V4NF5 in C2 by r2SCAN+U => largest atomic moment 2.14 μB, magnetisation 0.00 T, lead of parallel spins over the best other order -60 meV per magnetic atom
manganese(III) fluoride (MnF3) in P6322 by r²SCAN => largest atomic moment 3.41 μB, magnetisation 1.00 T, size of the spin polarisation at Fermi level 100 %, lead of parallel spins over the best other order 36 meV per magnetic atom; vs observed: MnF3 (monoclinic, C2/c): ordered moment 4 μB (for Mn, 4.2 K)
gadolinium chloride (GdCl3) in R-3c by r²SCAN => largest atomic moment 6.95 μB, magnetisation 0.00 T, lead of parallel spins over the best other order 0.0 meV per magnetic atom; vs observed: GdCl3 (P63/m): saturation magnetisation 0.845 T (maximum (low-temperature limit) value)
UCoO3 in Pnma by r2SCAN+U => largest atomic moment 2.57 μB, magnetisation 0.00 T, lead of parallel spins over the best other order -37 meV per magnetic atom